Computed values

[r2SCAN meta-GGA] Co10Pt20BP4 (P4/m): shear modulus μ = 81 GPa, modulus of elasticity in tension = 217 GPa
[r2SCAN meta-GGA] Sc2Ta2Ni2Pt3 (No. 139): mass per unit volume = 13.27 g/cm^3, decomposition energy ΔEd (compound minus competing phases) = 84 meV atom⁻¹, cohesive energy Ec = 6.36 eV/atom, density of states at the Fermi energy = 0.65 per eV per atom
[r2SCAN meta-GGA] Al2V4O9 (No. 150): average volume per atom = 9 Å³ per atom
[r2SCAN+rVV10] ordered CaTe0.5Se0.5 (No. 227): shear modulus μ = 32 GPa, modulus of elasticity in tension = 78 GPa
[r2SCAN meta-GGA] Pt2Hf7N6 (No. 166): mass per unit volume = 14.76 g/cm^3, decomposition energy ΔEd (compound minus competing phases) = 126 meV atom⁻¹, cohesive energy Ec = 7.29 eV/atom, density of states at the Fermi energy = 0.37 per eV per atom
[HSE06 hybrid DFT] K2Pb2(SO4)3 (I213): calculated VBM–CBM gap = 5.9 eV
[r2SCAN meta-GGA] Pt6SnTe (No. 107) (remark: with most of the surface rearranged): surface energy weighted by Wulff facet area fractions = 0.27 J/m^2, relative area of the most exposed facet family in the Wulff construction = 85 %, flatness of the crystal's equilibrium form = 10.66, equilibrium crystal shape (ECS) elongation = 1, Wulff shape sphericity Ψ = 0.43
[r2SCAN+rVV10] NaPtSc6I12 (No. 148): formation energy = -1.4 eV/atom
[r2SCAN, for its lowest face] FePd2 (No. 194): γs = 1.13 J/m^2, work function = 4.57 eV
[r2SCAN+rVV10] PdTe3 (No. 186): calculated VBM–CBM gap = 0.0 eV
[r2SCAN+rVV10] Mn3SnBi (Pnma): bulk elastic modulus = 51 GPa
[DD-r2SCANH] hexagonal dysprosium oxide (remark: 4f levels left out): DD-r2SCANH minimum direct gap minus fundamental gap = 0.32 eV